Calculated properties

YSc<sub>2</sub>In<sub>2</sub>N<sub>5</sub> (space group R-3m), -2.25% biaxial strain in the (0001) plane; DFT-PBEsol; minimum optical phonon frequency ω<sub>min</sub> at the Γ point (imaginary modes negative) 84.01 1/cm; average lattice thermal conductivity at room temperature 11.93 W/m-K; 300 K lattice thermal conductivity (LTC) transverse to the c axis 14.23 W/m-K; κ<sub>ph</sub> ∥ c at room temperature 7.323 W/m-K; κ<sub>l</sub>,avg (300 K, no isotope scattering) 11.94 W/m-K
CuAl<sub>2</sub>AsS<sub>2</sub> (space group I-4m2), on the lattice of CuAl2AsSe2; DFT-PBEsol; minimum optical phonon frequency ω<sub>min</sub> at the Γ point (imaginary modes negative) 71.19 1/cm
H<sub>3</sub>OBr (space group R3m); SevenNet-0+D3(BJ) (machine-learned potential); minimum optical phonon frequency ω<sub>min</sub> at the Γ point (imaginary modes negative) 149.5 1/cm
MgBiO3 (space group R-3), +1% biaxial strain in the (10-10) plane; MACE-MPA-0 (machine-learned potential); minimum optical phonon frequency ω<sub>min</sub> at the Γ point (imaginary modes negative) 88.89 1/cm
gold diantimonide (space group Pnnm), on the lattice of PdSb2; DFT-PBEsol; minimum optical phonon frequency ω<sub>min</sub> at the Γ point (imaginary modes negative) 33.65 1/cm
ScNiCuZn (space group F-43m); DFT-PBEsol; minimum optical phonon frequency ω<sub>min</sub> at the Γ point (imaginary modes negative) 120.1 1/cm; λ 0.603; mean free path of electrons at room temperature 3.911 nm
YInGe<sub>2</sub>O<sub>7</sub> (space group C2); DFT-r2SCAN; minimum optical phonon frequency ω<sub>min</sub> at the Γ point (imaginary modes negative) 90.90 1/cm; average high-frequency dielectric constant 3.439; directionally averaged long-wavelength refractive index 1.854
MgCd4S3Te2 (space group I-4m2); DFT-r2SCAN; minimum optical phonon frequency ω<sub>min</sub> at the Γ point (imaginary modes negative) 34.17 1/cm; average lattice thermal conductivity at room temperature 5.298 W/m-K; 300 K lattice thermal conductivity (LTC) transverse to the c axis 6.127 W/m-K; κ<sub>l</sub>,avg (300 K, no isotope scattering) 5.442 W/m-K
FeAu<sub>5</sub> (space group Cmmm); DFT-HSE06; minimum optical phonon frequency ω<sub>min</sub> at the Γ point (imaginary modes negative) 57.57 1/cm
Hg<sub>4</sub>CdSe<sub>2</sub>Te<sub>3</sub> (space group Imm2), +0.5% biaxial strain in the (010) plane; DFT-r2SCAN; minimum optical phonon frequency ω<sub>min</sub> at the Γ point (imaginary modes negative) 12.54 1/cm
SrMnGe (space group P4/nmm); DFT-PBEsol; minimum optical phonon frequency ω<sub>min</sub> at the Γ point (imaginary modes negative) 82.75 1/cm
Mg2ZnHgS4 (space group P-42m); DFT-PBEsol; minimum optical phonon frequency ω<sub>min</sub> at the Γ point (imaginary modes negative) 43.39 1/cm; average high-frequency dielectric constant 5.724; directionally averaged long-wavelength refractive index 2.392
Ir<sub>2</sub>FeNi (space group I-4m2); DFT-PBEsol; minimum optical phonon frequency ω<sub>min</sub> at the Γ point (imaginary modes negative) 132.8 1/cm
W2Mo2S7Se (space group P3m1), -0.75% biaxial strain in the (0001) plane; GFN1-xTB (tight binding) (remark: doubtful: it relaxed to a cell whose proportions differ from the given one's by over 8%); minimum optical phonon frequency ω<sub>min</sub> at the Γ point (imaginary modes negative) 14.55 1/cm
SrAuCuSi<sub>2</sub> (space group I-4m2), +1.6% uniaxial strain along [001]; PET-OMAD-S (machine-learned potential); minimum optical phonon frequency ω<sub>min</sub> at the Γ point (imaginary modes negative) 73.19 1/cm
ZrPtPdZn (space group Imm2); DFT-r2SCAN; minimum optical phonon frequency ω<sub>min</sub> at the Γ point (imaginary modes negative) 85.60 1/cm
ordered K<sub>2</sub>S<sub>0.5</sub>Se<sub>0.5</sub> (space group P4/mmm); DFT-PBEsol; minimum optical phonon frequency ω<sub>min</sub> at the Γ point (imaginary modes negative) 75.62 1/cm; average high-frequency dielectric constant 3.267; κ<sub>ph</sub> ∥ c at room temperature 2.073 W/m-K; κ<sub>l</sub>,avg (300 K, no isotope scattering) 2.255 W/m-K; directionally averaged long-wavelength refractive index 1.807; signed birefringence (n<sub>ε</sub> − n<sub>ω</sub>) 0.000
ZrRuTe (space group F-43m); DFT-PBEsol; minimum optical phonon frequency ω<sub>min</sub> at the Γ point (imaginary modes negative) 183.7 1/cm
ordered Sn<sub>0.4</sub>Ge<sub>0.2</sub>Si<sub>0.4</sub> (space group R-3m); DFT-r2SCAN; minimum optical phonon frequency ω<sub>min</sub> at the Γ point (imaginary modes negative) 33.66 1/cm
ZrRuAuZn (space group I-4m2); MACE-MPA-0 (machine-learned potential); minimum optical phonon frequency ω<sub>min</sub> at the Γ point (imaginary modes negative) 97.08 1/cm
Mn<sub>3</sub>Ni<sub>2</sub> (space group P4/mmm); DFT-r2SCAN (remark: doubtful); minimum optical phonon frequency ω<sub>min</sub> at the Γ point (imaginary modes negative) 86.25 1/cm
Y<sub>2</sub>Ru<sub>2</sub>Zn (space group Immm), +3.6% shear strain between [010] and [100]; DFT-HSE06; minimum optical phonon frequency ω<sub>min</sub> at the Γ point (imaginary modes negative) 110.1 1/cm
ScW (space group P4/nmm), on the lattice of TiW; PET-OMat-S (machine-learned potential); minimum optical phonon frequency ω<sub>min</sub> at the Γ point (imaginary modes negative) 139.8 1/cm
GaInNAs (space group Pmn2<sub>1</sub>); DFT-PBEsol; minimum optical phonon frequency ω<sub>min</sub> at the Γ point (imaginary modes negative) 68.41 1/cm
tungsten dioxide (space group Fm-3m); DFT-r2SCAN; minimum optical phonon frequency ω<sub>min</sub> at the Γ point (imaginary modes negative) -226.7 1/cm
Sc<sub>3</sub>BiSe<sub>4</sub>Te<sub>2</sub> (space group Cm); r2SCAN+rVV10; minimum optical phonon frequency ω<sub>min</sub> at the Γ point (imaginary modes negative) 47.00 1/cm
Be<sub>2</sub>CdZn<sub>3</sub>Te<sub>6</sub> (space group P3m1); DFT-PBEsol; minimum optical phonon frequency ω<sub>min</sub> at the Γ point (imaginary modes negative) 24.63 1/cm; average high-frequency dielectric constant 8.514; directionally averaged long-wavelength refractive index 2.918
K<sub>2</sub>BaCd<sub>2</sub>O<sub>4</sub> (space group C2/m); DFT-HSE06; minimum optical phonon frequency ω<sub>min</sub> at the Γ point (imaginary modes negative) 69.87 1/cm
Y<sub>2</sub>BiO<sub>2</sub> (space group I4/mmm), +3% uniaxial strain along [100]; DFT-HSE06; minimum optical phonon frequency ω<sub>min</sub> at the Γ point (imaginary modes negative) 56.05 1/cm
Ge2ZnS2Te (space group P3m1), on the lattice of Ge2SnS2Te; PET-OMAD-S (machine-learned potential); minimum optical phonon frequency ω<sub>min</sub> at the Γ point (imaginary modes negative) 34.21 1/cm
ordered AlP<sub>0.75</sub>Sb<sub>0.25</sub> (space group Amm2), -2.4% uniaxial strain along [100]; DFT-r2SCAN; minimum optical phonon frequency ω<sub>min</sub> at the Γ point (imaginary modes negative) 65.44 1/cm; average lattice thermal conductivity at room temperature 38.06 W/m-K; κ<sub>l</sub>,avg (300 K, no isotope scattering) 38.67 W/m-K
Cu<sub>2</sub>GaAlO<sub>4</sub> (space group P-3m1), at 8 GPa; DFT-r2SCAN; minimum optical phonon frequency ω<sub>min</sub> at the Γ point (imaginary modes negative) 29.95 1/cm; average lattice thermal conductivity at room temperature 51.01 W/m-K; 300 K lattice thermal conductivity (LTC) transverse to the c axis 46.13 W/m-K; κ<sub>ph</sub> ∥ c at room temperature 60.78 W/m-K; κ<sub>l</sub>,avg (300 K, no isotope scattering) 52.03 W/m-K